According to DFT (r2SCAN), an O atom (bonded to 1 In, 1 Ga and 1 Zn; 3.08 Å from the defect) at an O vacancy holding one H (charge -1; as H on metal; the missing O was bonded to 1 Ga and 2 Zn; nearest metals Zn at 1.6 Å, Ga at 1.7 Å, Zn at 2.1 Å, Zn at 2.8 Å and Zn at 3.7 Å) in amorphous InGaZnO4 of low density (5.24 g/cm³) (remark: such values missed their lab check; a learned potential made the glass; it may ionize in a larger cell; metals trap two of the electrons, and in HSE06 such forms are almost never as stable as charge +1) has a ¹⁷O C_Q of 4.33 MHz and an asymmetry parameter of the nuclear quadrupole interaction of 0.47.